## Ti3HfCP3 [R3m], -4.5% axial strain along [0001] at fixed cross-section
revPBE results
D(E) averaged from about 0.2 eV below to about 0.2 eV above EF: 0.497 states/eV per atom
energy relative to the unstrained structure: 23.77 meV atom⁻¹
stress along the uniaxial loading direction (positive for tension): -11.61 GPa

## HfZr3CN3 [Amm2], -2.4% [001] uniaxial strain
AM05 results
D(E) averaged from about 0.2 eV below to about 0.2 eV above EF: 0.255 states/eV per atom

## Hf3TaS6Se2, two-dimensional crystal
PBEsol results
D(E) averaged from about 0.2 eV below to about 0.2 eV above EF: 0.287 states/eV per atom

## CuSbSe2 [R3m]
RPBE results
D(E) averaged from about 0.2 eV below to about 0.2 eV above EF: 0.382 states/eV per atom
mean carrier speed at the Fermi energy: 3.266 10⁵ m/s

## NbWS4 [Cm], -4.5% uniaxial strain along [010]
GFN1-xTB (tight binding) results
D(E) averaged from about 0.2 eV below to about 0.2 eV above EF: 0.619 states/eV per atom
energy relative to the unstrained structure: 16.84 meV atom⁻¹
stress along the uniaxial loading direction (positive for tension): -8.113 GPa

## RuPt [R-3m]
AM05 results
D(E) averaged from about 0.2 eV below to about 0.2 eV above EF: 1.365 states/eV per atom
mean carrier speed at the Fermi energy: 4.471 10⁵ m/s

## CrNbC [P2/m]
SCAN results
D(E) averaged from about 0.2 eV below to about 0.2 eV above EF: 0.575 states/eV per atom

## SnWSe4 [P2/m], P = 3 GPa
r2SCAN results
D(E) averaged from about 0.2 eV below to about 0.2 eV above EF: 0.359 states/eV per atom